Calculated properties

Within r2SCAN, rhombohedral K2TlPu3O12 (R-3m, rhombohedral) is found to have a nearest neighbours (Pu–O) of 1.79 Å, a nearest neighbours (K–O) of 2.79 Å and a nearest neighbours (Tl–O) of 3.00 Å.